Calculated properties

wurtzite gallium(III) nitride, N–Si defect pair (N_i–Si_Ga), charge 0, Cs symmetry, local vibrational mode: the 8th highest of 11, in a phonon gap by r²SCAN -> mode kinetic energy fraction on the defect Si 0.04
monoclinic hafnium dioxide [P21/c], Ti–C defect pair (Ti_Hf–C_O), charge +4, at a 3-fold site of O, C1 symmetry, local vibrational mode: the 2nd highest of 3, mainly a stretch of O-C by r²SCAN -> mode kinetic energy fraction on the defect C 0.68, squared amplitude of the normalised mass-weighted eigenvector on one O atom at a distance of 1.34 Å from the defect C 0.27, squared amplitude of the normalised mass-weighted eigenvector on one O atom at a distance of 1.29 Å from the defect C 0.03